First-principles data

Formula, Space group, System, Theory, Remark, Result
trigonal ZnHg8S3Te6, "P31m, no. 157", -, PET-OMat-S (machine-learned potential), -, GH 14.01 GPa; Hill-averaged Young's modulus 37.45 GPa; maximum zone-centre phonon frequency ω_max of the modelled cell 223.6 cm^-1; enthalpy of mixing ΔH_mix from the P3m1 end members Hg3STe2 and Zn3STe2 7.336 meV/atom; Poisson's ratio (Hill) 0.337; vL (polycrystal) 2.821 km s⁻¹
Sn2Ge2TeSe7, -, sheet, PBEsol, doubtful, ionisation energy 5.54 eV